Calculated properties

| Crystal | Space group | System | Functional | Strain energy [meV atom⁻¹] | Mean in-plane normal stress in the tension-positive convention [GPa] |
|---|---|---|---|---|---|
| SnGe | I212121 | -2.4% biaxial strain in the (001) plane, other dimensions held | GFN1-xTB (tight binding) | 15.06 | -3.658 |